1. vanadium carbide (VC) (Fm-3m, no. 225), on the lattice of TiC: r²SCAN (remark: without LO-TO splitting) highest optical phonon frequency at Γ 381 cm⁻¹